DFT results

* C3H9ClOPdS (space group #14): r2SCAN + SOC VB spin splitting 0.00 meV, spin-splitting parameter α of the valence band 0.00 eV Å, energy separation of the spin-split conduction bands 0.00 meV, k-linear conduction-band spin-splitting coefficient 0.00 eV Å
* Li4InBr5 (space group #156): r2SCAN + SOC VB spin splitting 99 meV, energy separation of the spin-split conduction bands 5 meV, k-linear conduction-band spin-splitting coefficient 0.12 eV Å
* Ru(CO)6(BF4)2 (space group #87): r2SCAN + SOC VB spin splitting 0.00 meV, spin-splitting parameter α of the valence band 0.00 eV Å, energy separation of the spin-split conduction bands 0.00 meV, k-linear conduction-band spin-splitting coefficient 0.00 eV Å
* NbOF3 (space group #63): r2SCAN + SOC VB spin splitting 0.00 meV, spin-splitting parameter α of the valence band 0.00 eV Å, energy separation of the spin-split conduction bands 0.00 meV, k-linear conduction-band spin-splitting coefficient 0.00 eV Å
* C11H11N3O2 (space group #2): r2SCAN + SOC VB spin splitting 0.00 meV, spin-splitting parameter α of the valence band 0.00 eV Å, energy separation of the spin-split conduction bands 0.00 meV, k-linear conduction-band spin-splitting coefficient 0.00 eV Å
* LiBi2InO6 (space group #146): r2SCAN + SOC VB spin splitting 7 meV, energy separation of the spin-split conduction bands 12 meV, k-linear conduction-band spin-splitting coefficient 0.14 eV Å
* ZnGeO3 (space group Amm2): r2SCAN + SOC VB spin splitting 0.00 meV, energy separation of the spin-split conduction bands 0.00 meV
* K2LiNbO4 (space group #14): r2SCAN + SOC VB spin splitting 0.00 meV, spin-splitting parameter α of the valence band 0.00 eV Å, energy separation of the spin-split conduction bands 0.00 meV, k-linear conduction-band spin-splitting coefficient 0.00 eV Å
* MgCd4Te5 (space group #119): r2SCAN + SOC VB spin splitting 0.00 meV, energy separation of the spin-split conduction bands 0.00 meV
* C6H14N4O2 (space group #15): r2SCAN + SOC VB spin splitting 0.00 meV, spin-splitting parameter α of the valence band 0.00 eV Å, energy separation of the spin-split conduction bands 0.00 meV, k-linear conduction-band spin-splitting coefficient 0.00 eV Å
* ZnSbAsO6 (space group #163): r2SCAN + SOC VB spin splitting 0.00 meV, spin-splitting parameter α of the valence band 0.00 eV Å, energy separation of the spin-split conduction bands 0.00 meV, k-linear conduction-band spin-splitting coefficient 0.00 eV Å
* K2CuAs (space group Cmcm): r2SCAN + SOC VB spin splitting 0.00 meV, spin-splitting parameter α of the valence band 0.00 eV Å, energy separation of the spin-split conduction bands 0.00 meV, k-linear conduction-band spin-splitting coefficient 0.00 eV Å
* K2Mo3O10 (space group C2/c): r2SCAN + SOC VB spin splitting 0.00 meV, spin-splitting parameter α of the valence band 0.00 eV Å, energy separation of the spin-split conduction bands 0.00 meV, k-linear conduction-band spin-splitting coefficient 0.00 eV Å
* C22H24N6O12Zn2 (space group #2): r2SCAN + SOC VB spin splitting 0.00 meV, spin-splitting parameter α of the valence band 0.00 eV Å, energy separation of the spin-split conduction bands 0.00 meV, k-linear conduction-band spin-splitting coefficient 0.00 eV Å
* MoTe2 (space group #187): r2SCAN + SOC VB spin splitting 230 meV, energy separation of the spin-split conduction bands 15 meV
* CsSn2(AsO4)3 (space group #167): r2SCAN + SOC VB spin splitting 0.00 meV, spin-splitting parameter α of the valence band 0.00 eV Å, energy separation of the spin-split conduction bands 0.00 meV, k-linear conduction-band spin-splitting coefficient 0.00 eV Å